## NbTa2 (space group P-3m1)
revPBE results
density of states within about 0.2 eV of the Fermi energy: 1.362 states/eV per atom
mean Fermi velocity ⟨vF⟩: 3.731 10⁵ m/s

## hexagonal Ni2In (space group P63/mmc), at 4.5 GPa
r²SCAN results
dilatation ΔV/V: -2.672 %